Calculated properties

monoclinic Sn3Si5GeC3 (Cm, No. 8), -3% biaxial strain in the (001) plane; PET-OMAD-S (machine-learned potential); minimum optical phonon frequency ω_min at the Γ point (imaginary modes negative) 96.07 cm^-1
cubic WLuF6 (Fm-3m, No. 225); DFT-r2SCAN; formation enthalpy -3.0 eV atom⁻¹